titanium disilicide in Fddd, #70, vacancy-mediated migration of iridium, Ti-site substitutional–vacancy pair, vacancy also on the Ti site, a shortest and c longest axis | r2SCAN meta-GGA (remark: not checked against measurements; an upper bound; activation energies built on it missed their lab check) | activation energy for migration in the [1-10] direction 4.04 eV | upper bound on the barrier to 3D long-range migration, E<sub>m</sub> 4.40 eV | peak energy of the highest impurity–vacancy exchange step, measured from the most strongly bound impurity–vacancy pair 3.95 eV
amorphous Si<sub>3</sub>N<sub>4</sub> surface terminated with 4.3 NH<sub>2</sub> and 4.3 NH groups per nm², band of the N-H stretch of NH bonded to Hf and Si (one mode per cell) at the reacting site after the step N-H* + Hf(NMe2)4 → N-Hf(NMe2)3* + HNMe2, in-plane cell area of 1.2 nm² | rev-vdW-DF2 (remark: one small patch, and a learned potential made the glass; the product may have lower forms) | mean internuclear distance r of the bonds taking part in the stretch 1.028 Å
bixbyite indium oxide, substitutional tellurium impurity at the oxygen site, most stable geometry for each charge state | HSE06 hybrid DFT (remark: not checked against measurements) | ΔE<sub>form</sub> at ε<sub>vol</sub> = -1.5% (hydrostatic), q = +2, E<sub>F</sub> at VBM 381 meV | ΔE<sub>form</sub> at ε<sub>vol</sub> = +1.5% (hydrostatic), q = +2, E<sub>F</sub> at VBM -375 meV | strain-induced change in formation energy of the defect in charge state +2 with the Fermi level at the valence band maximum, most favourable orientation, (001) biaxial strain of -2% 305 meV | strain-induced change in formation energy of the defect in charge state +2 with the Fermi level at the valence band maximum, most favourable orientation, (001) biaxial strain of +2% -625 meV | formation enthalpy change of the defect in charge state +2 with uniaxial loading along [110] to -1% strain, preferred orientation, Fermi energy at the valence-band edge 26 meV | formation enthalpy change of the defect in charge state +2 with uniaxial loading along [110] to +1% strain, preferred orientation, Fermi energy at the valence-band edge -145 meV
α-quartz germanium dioxide in P3<sub>1</sub>21, #152, oxygen–germanium divacancy, charge +1, spin 1/2, about C1 symmetry, nucleus: O with 1 O at 1.45 Å and 1 Ge at 1.81 Å, part of the defect, 2.82 Å from the atom with the most spin | HSE06 hybrid DFT | isotropic hyperfine interaction with the oxygen-17 nucleus -7.74 MHz | anisotropic part b of the ¹⁷O hyperfine interaction (A∥ = a<sub>iso</sub> + 2b) -2.90 MHz | ¹⁷O quadrupole coupling constant -18.2 MHz | quadrupole asymmetry parameter 0.65 | atomic spin population (Voronoi partitioning) 0.015 electrons | s-projected spin magnetization within the atom's PAW sphere 0.001 electrons
cubic La2O3 in Ia-3, Sn on La's site, on the 8a site with 6 O neighbours at a mean 2.45 Å | r2SCAN meta-GGA | d<sub>min</sub>(Sn–O), q = +1 2.15 Å | off-centre displacement of the Sn atom at charge +1 0.00 Å | d<sub>min</sub>(Sn–O), q = -1 2.20 Å | off-centre displacement of the Sn atom at charge -1 0.29 Å | d<sub>min</sub>(Sn–O), q = -3 2.46 Å | off-centre displacement of the Sn atom at charge -3 0.83 Å
substrate-free alpha-Ga<sub>2</sub>O<sub>3</sub> film (R-3c corundum) with (10-10) orientation and 10 layers of cations, indices defined for lattice constants 5.0, 5.0, 13.4 Å, nothing adsorbed | LDA on r2SCAN+rVV10 geometries (remark: not checked against measurements) | E<sub>surf</sub> (mean of both faces) 1.9 J m⁻² | E − E<sub>bulk</sub> (β, C2/m) 383.3 meV per cation | energy above β (C2/m) of the parent bulk crystal -6.1 meV per cation | absolute difference in E<sub>vac</sub> between the top and bottom surfaces 0.00 eV
reaction Hf(NH2)CpCl* + H* → Hf(NH2)(Cp)* + HCl* on Hf/N-terminated HfN(100) | r2SCAN+rVV10//rev-vdW-DF2 (remark: the same calculation in rev-vdW-DF2 missed its lab check; freeing the products takes more than this barrier; probably too high; only an estimate, as no saddle converged; a reactant or product has no intact minimum) | E<sub>act</sub> vs. separately adsorbed reactants 3.13 eV
aluminum nitride, complex formed by a substitutional titanium impurity at the aluminum site and a substitutional sulfur impurity at the nitrogen site, charge +1, spin 1/2, about Cs symmetry, nucleus: Ti with 4 N at 1.91 to 2.38 Å and 1 S at 2.36 Å, part of the defect and with the most spin | r2SCAN on HSE06 geometries (remark: not checked against measurements) | e²qQ/h of ⁴⁷Ti -28.7 MHz
amorphous In-Ga-Zn oxide (In:Ga:Zn = 1:3:6), O atom (bonded to 1 Ga and 2 Zn; 3.03 Å from the defect) at an O vacancy with one H 4.2 Å away (charge -1; as H on metal; the missing O was bonded to 1 Ga and 3 Zn; the metals nearest to the vacant site are Zn at 1.4 Å, Zn at 1.4 Å, Zn at 1.6 Å, Zn at 3.4 Å and Zn at 3.4 Å) | LAK on r2SCAN geometries (remark: such values missed their lab check; a learned potential made the glass; metals trap two of the electrons, and in HSE06 such forms are almost never as stable as charge +1) | NQCC C_Q for ¹⁷O 4.98 MHz
H_i near the o-HfO<sub>2</sub>(100)/a-SiO<sub>2</sub> interface, 4.0 Å on the HfO<sub>2</sub> (orthorhombic) side of interface 2, bonded to 1 oxygen at charge +1 but to 3 hafnium at charge -2 | HSE06 hybrid DFT (remark: one site in one model; one charge is only metastable; its depth differs with its charge; this method missed its lab check; includes rebonding) | frozen-geometry -2 → -1 transition level above the valence-band top of orthorhombic HfO<sub>2</sub> 4.34 eV | Franck-Condon relaxation energy in charge state -1 after the vertical transition from -2 1.84 eV | mass-weighted displacement ΔQ between charge states -1 and -2 7.0 amu^½ Å
bare Pt(111), N atom (in C6H14NSi; bonded to 2 C and Si) of reacted SiH3(NiPr2) (split into C6H14NSi (on Pt) and 3 × H (on Pt)), coverage 0.94 per nm² | PBEsol ΔSCF on r2SCAN+rVV10 geometries (remark: not checked against measurements; other products may be lower) | ΔBE(N 1s) vs. N bonded to 2 C and Si in SiH<sub>3</sub>(NiPr<sub>2</sub>)(g) (adsorbate-free surface work function added) -0.03 eV
chd* → cyclo[CH<sub>2</sub>CHCHCHCHCH]* + H* on Mo(110) with 2.7 CH<sub>2</sub>CHCH<sub>2</sub> nm⁻² preadsorbed, 1.12 nm² cell, chd: 1,3-cyclohexadiene | optB88-vdW//rev-vdW-DF2 (remark: the same calculation in rev-vdW-DF2 missed its lab check on clean surfaces' barriers; the layer rearranges into a higher form than its reference, and a lower one may exist; any barrier to entering the layer is left out) | E<sub>a</sub>,app (from the gas-phase reactant) -1.52 eV
clean Ni(111) single-crystal surface, ordered monolayer of the carboxylic acid C5H10O2 (R-COOH → RCOO* + ½ H2, R = butyl) | r2SCAN+rVV10 on rev-vdW-DF2 geometries (remark: not checked against measurements; a small difference, which magnifies errors) | ΔE<sub>rxn</sub> per additional molecule for a coverage change from 3.85 to 4.81 nm⁻² (exothermic if negative) -1.4 eV | ΔE<sub>rxn</sub> per additional molecule for a coverage change from 4.81 to 5.50 nm⁻² (exothermic if negative) -1.2 eV
nickel disilicide in Fm-3m, #225, vacancy-mediated migration of titanium, replacing nickel, with a nickel-site vacancy as its partner | PBEsol on r2SCAN geometries (remark: not checked against measurements) | binding energy of the solute–vacancy pair (positive values mean binding) 0.86 eV
a free-standing (110) film of 6 cation layers cut from rutile (P42/mnm) TiO2, 2×1 cell, bare, doped with 2 Gd for Ti and 1 O vacancy per 38 Å² cell, dopants in the middle layers | r2SCAN+rVV10 (remark: not checked against measurements; the k-mesh can miss a band edge; 4f levels left out) | surface ionization potential on the side where the vacuum level lies higher 7.80 eV | ionization energy of the surface with the lower vacuum level 7.07 eV | E<sub>EA</sub> on the high-vacuum-level side of the film 5.91 eV | electron affinity (E<sub>vac</sub> − E<sub>C</sub>), lower-E<sub>vac</sub> surface 5.18 eV | calculated energy band gap (counting any surface states) 1.9 eV
SiO<sub>2</sub>(101) (α-cristobalite, 4.9 single silanols/nm²), band of the rock of CH3 bonded to Si (mixed with the antisymmetric Si-C stretch of CH3 bonded to Si; the 2nd highest in wavenumber of 3 such; 2 modes per cell) at the reacting site after the step O-H* + SiMe3(NMe2) → O-SiMe3* + HNMe2, in-plane cell area of 1.6 nm² | HSE06-D3(BJ) (remark: such values missed their lab check in r2SCAN+rVV10; the product may have lower forms) | intensity-weighted average harmonic wavenumber 773 cm^-1